Calculated properties

## Yb8Si11 in Imm2
r²SCAN+rVV10 results
volume: 20.1 Å³/atom

## ThSF2 in P21/m
r²SCAN results
volume: 18.0 Å³/atom